Compound	Symmetry	Method	Result
Ba3Si4	Immm	DFT-r2SCAN	average atomic basin volume of barium from Bader analysis 29.7 Å^3; average atomic basin volume of silicon from Bader analysis 27.7 Å^3
Mg5IrAu	P4/mmm	DFT-r2SCAN	average atomic basin volume of magnesium from Bader analysis 6.9 Å^3; average atomic basin volume of iridium from Bader analysis 54.3 Å^3; average atomic basin volume of gold from Bader analysis 44.8 Å^3
IrTaO4	I41md	DFT-r2SCAN	average atomic basin volume of iridium from Bader analysis 13.1 Å^3; average atomic basin volume of tantalum from Bader analysis 9.1 Å^3; average atomic basin volume of oxygen from Bader analysis 11.5 Å^3
Li3TlPa2Se6	C2/m	r²SCAN+rVV10	average atomic basin volume of lithium from Bader analysis 4.4 Å^3; average atomic basin volume of thallium from Bader analysis 30.2 Å^3; average atomic basin volume of protactinium from Bader analysis 21.6 Å^3; average atomic basin volume of selenium from Bader analysis 37.2 Å^3
Ca2Pd2Cu4P5	I4/mmm	DFT-r2SCAN	average atomic basin volume of calcium from Bader analysis 12.6 Å^3; average atomic basin volume of palladium from Bader analysis 17.0 Å^3; average atomic basin volume of copper from Bader analysis 12.7 Å^3; average atomic basin volume of phosphorus from Bader analysis 18.2 Å^3
AgFeV2O7	P-1	r²SCAN+U	average atomic basin volume of silver from Bader analysis 18.0 Å^3; average atomic basin volume of iron from Bader analysis 7.6 Å^3; average atomic basin volume of vanadium from Bader analysis 7.5 Å^3; average atomic basin volume of oxygen from Bader analysis 14.5 Å^3
SrRhInSn	R3m	DFT-r2SCAN	average atomic basin volume of strontium from Bader analysis 21.3 Å^3; average atomic basin volume of rhodium from Bader analysis 26.5 Å^3; average atomic basin volume of indium from Bader analysis 26.0 Å^3; average atomic basin volume of tin from Bader analysis 31.6 Å^3
Sr19Ca	P4/mmm	DFT-r2SCAN	average atomic basin volume of strontium from Bader analysis 55.2 Å^3; average atomic basin volume of calcium from Bader analysis 79.2 Å^3
antifluorite potassium selenide	-	r²SCAN+rVV10	average atomic basin volume of potassium from Bader analysis 24.6 Å^3; average atomic basin volume of selenium from Bader analysis 55.1 Å^3
LaPdAu11	C2/m	DFT-r2SCAN	average atomic basin volume of lanthanum from Bader analysis 21.2 Å^3; average atomic basin volume of palladium from Bader analysis 15.6 Å^3; average atomic basin volume of gold from Bader analysis 19.2 Å^3
PdAg3Au2	P6/mmm	DFT-r2SCAN	average atomic basin volume of palladium from Bader analysis 16.5 Å^3; average atomic basin volume of silver from Bader analysis 16.0 Å^3; average atomic basin volume of gold from Bader analysis 19.3 Å^3
thallium pentasulfide (Tl2S5)	P212121	r²SCAN+rVV10	average atomic basin volume of thallium from Bader analysis 28.9 Å^3; average atomic basin volume of sulfur from Bader analysis 24.4 Å^3
LiHgPu2O8	Cmmm	r²SCAN+U	average atomic basin volume of lithium from Bader analysis 3.6 Å^3; average atomic basin volume of mercury from Bader analysis 19.1 Å^3; average atomic basin volume of plutonium from Bader analysis 14.2 Å^3; average atomic basin volume of oxygen from Bader analysis 14.5 Å^3
TaO2At	Cmcm	r²SCAN+rVV10	average atomic basin volume of tantalum from Bader analysis 10.2 Å^3; average atomic basin volume of oxygen from Bader analysis 13.2 Å^3; average atomic basin volume of astatine from Bader analysis 42.4 Å^3
CuMgSnS4	Imma	DFT-r2SCAN	average atomic basin volume of copper from Bader analysis 13.8 Å^3; average atomic basin volume of magnesium from Bader analysis 5.5 Å^3; average atomic basin volume of tin from Bader analysis 14.7 Å^3; average atomic basin volume of sulfur from Bader analysis 26.2 Å^3
KCuPaSe3	Cmcm	r²SCAN+rVV10	average atomic basin volume of potassium from Bader analysis 21.1 Å^3; average atomic basin volume of copper from Bader analysis 14.7 Å^3; average atomic basin volume of protactinium from Bader analysis 20.9 Å^3; average atomic basin volume of selenium from Bader analysis 33.9 Å^3
V6Mo5Co	Immm	DFT-r2SCAN	average atomic basin volume of vanadium from Bader analysis 10.6 Å^3; average atomic basin volume of molybdenum from Bader analysis 17.6 Å^3; average atomic basin volume of cobalt from Bader analysis 15.1 Å^3
phosphorus oxynitride (PON)	P32	DFT-r2SCAN	average atomic basin volume of phosphorus from Bader analysis 3.0 Å^3; average atomic basin volume of oxygen from Bader analysis 13.6 Å^3; average atomic basin volume of nitrogen from Bader analysis 16.9 Å^3
Rb2ThI4Cl2	C2/m	r²SCAN+rVV10	average atomic basin volume of rubidium from Bader analysis 31.1 Å^3; average atomic basin volume of thorium from Bader analysis 21.8 Å^3; average atomic basin volume of iodine from Bader analysis 52.1 Å^3; average atomic basin volume of chlorine from Bader analysis 34.9 Å^3
needle-like strontium hafnium selenide	Pnma	r²SCAN+rVV10	average atomic basin volume of strontium from Bader analysis 19.0 Å^3; average atomic basin volume of hafnium from Bader analysis 13.2 Å^3; average atomic basin volume of selenium from Bader analysis 32.7 Å^3
Ba2Au6ZnAl	R-3m	DFT-r2SCAN	average atomic basin volume of barium from Bader analysis 27.8 Å^3; average atomic basin volume of gold from Bader analysis 28.0 Å^3; average atomic basin volume of zinc from Bader analysis 13.8 Å^3; average atomic basin volume of aluminum from Bader analysis 6.1 Å^3
ScRh3B2	P6/mmm	DFT-r2SCAN	average atomic basin volume of scandium from Bader analysis 11.7 Å^3; average atomic basin volume of rhodium from Bader analysis 16.3 Å^3; average atomic basin volume of boron from Bader analysis 7.3 Å^3
Cs2Pd3US6	Fmmm	r²SCAN+rVV10	average atomic basin volume of cesium from Bader analysis 36.7 Å^3; average atomic basin volume of palladium from Bader analysis 19.6 Å^3; average atomic basin volume of uranium from Bader analysis 19.0 Å^3; average atomic basin volume of sulfur from Bader analysis 26.9 Å^3
Sr2Ni3PtSn4	P-4m2	DFT-r2SCAN	average atomic basin volume of strontium from Bader analysis 18.6 Å^3; average atomic basin volume of nickel from Bader analysis 18.0 Å^3; average atomic basin volume of platinum from Bader analysis 25.6 Å^3; average atomic basin volume of tin from Bader analysis 24.0 Å^3